First-principles data

formula & symmetry & system & method & remark & result & experimental value \\
\hline
NaSc(CN2)2 & P2/m & - & r²SCAN+rVV10 & - & min. optical phonon freq. 129 cm⁻¹; ω$_{max}$(Γ) with LO–TO splitting 2249 cm⁻¹; combined spectral width of the hyperbolic regions 480 cm⁻¹ & - \\
monoclinic KAsH$_{2}$ & P2$_{1}$/m, monoclinic & - & DD-r²SCANH with spin-orbit coupling & - & difference between the lowest direct and fundamental band gaps (E$_{dir}$ − E$_{g}$) in DD-r2SCANH 0.00 eV & - \\
hexagonal LiYPd$_{2}$As$_{2}$ & P6$_{3}$/mmc, hexagonal & - & r²SCAN & - & ρ$_{calc}$ 7.32 g/cm3; cohesion energy 4.24 eV per atom; electronic DOS g(E$_{F}$) 0.374 per eV per atom & - \\
orthorhombic Cs$_{2}$PdP$_{2}$ & Cmcm, orthorhombic & - & r²SCAN+rVV10 & - & net magnetic moment μ 0.00 μ_B/atom & - \\
SnGeSe3 & Cmc21 & - & r²SCAN+rVV10 & without LO-TO splitting & highest phonon wavenumber at q = 0 (without LO–TO splitting) 293 cm⁻¹ & - \\
orthorhombic Sc$_{3}$AsSe$_{2}$Br$_{2}$ & Immm, orthorhombic & - & HSE06+D3 & - & calculated min. direct gap 1.13 eV; ρ$_{calc}$ 4.59 g/cm3; energy above the convex hull of competing phases 28 meV per atom & - \\
hexagonal LaNiZn & P$\bar{6}$2m, hexagonal & - & phonons alone in r²SCAN, at 300 K & - & r2SCAN electron mean free path at 300 K 2.4 nm & - \\
orthorhombic BaYAgTe$_{3}$ & Cmcm, orthorhombic & gap: HSE06, wavelength: 589, thickness: 500 & r²SCAN with spin-orbit coupling, by independent particles and with the shift to HSE06's gap, where absorption reaches 1 per μm & by direct transitions alone, 0.72 eV above the indirect gap & E(α = 1 μm⁻¹) with SOC 1.85 eV & - \\
Rb2Ga2As2O7 & P-3m1 & - & HSE06 & - & calculated min. direct gap 5.59 eV; ρ$_{calc}$ 3.96 g/cm3; energy above the convex hull of competing phases -42 meV per atom & - \\
rhombohedral BaTi$_{2}$SnO$_{6}$ & R3m, rhombohedral & - & r²SCAN & - & volume 12.9 Å3/atom & - \\
rock-salt PbTe & Fm-3m & - & r²SCAN+rVV10 & - & calculated electronic band gap 1.01 eV & band gap 0.32 eV (direct) \\
NaGaTeS & Ima2 & - & r²SCAN+rVV10 & - & ρ$_{calc}$ 4.23 g/cm3; cohesion energy 3.29 eV per atom & - \\